Computed values

r2SCAN meta-GGA gives N substituting for As in In2AsSb (P4/nmm) (1 in 8) a lattice constant a of 5.711 Å, a lattice constant c of 6.466 Å, a mean distance from the doped site to its 5 nearest neighbours of 2.439 Å and a change in volume per atom of -1.517 %.

r2SCAN meta-GGA gives tetragonal CdAl2Te4 (P-42m, #111) a lattice constant a of 6.003 Å and a lattice constant c of 6.393 Å.